First-principles data

1. La6SbPSe4 (space group C2/m, no. 12), at the lattice parameters of La6AsPSe4: r2SCAN+D4 density of states within about 0.4 eV of the Fermi level 0.464 states/eV per atom